Computed values

Compound, Theory, Remark, Refractive index (1550 nm)
amorphous Ge13Se62Te25, r²SCAN with HSE06's shift, a learned potential made the glass, 3.073